Calculated properties

Compound & Symmetry & Functional & Result \\
\hline
Ba3Pt2Ga9 & Immm, no. 71 & r2SCAN & real part of the dielectric function at 633 nm -2.0; ε_2 at 633 nm 22 \\
C13H13CuN3O3 & P21 & HSE06 & calculated smallest direct band-gap energy E_g,dir 3.02 eV \\
K4Ti4OI12 & Cm, no. 8 & r2SCAN+U+rVV10 & V_zz at the O nucleus -3.45 ×10²¹ V/m²; EFG asymmetry (O) 0.10; magnitude of C_Q(O) 2.13 MHz; highest pure quadrupole resonance frequency of oxygen 0.639 MHz \\
Sc5Hf3N8 & R-3m, no. 166 & r2SCAN & second-order elastic constant C11 481 GPa; second-order elastic constant C12 115 GPa; second-order elastic constant C13 117 GPa; second-order elastic constant C33 472 GPa; second-order elastic constant C44 183 GPa; second-order elastic constant C14 -3.0 GPa \\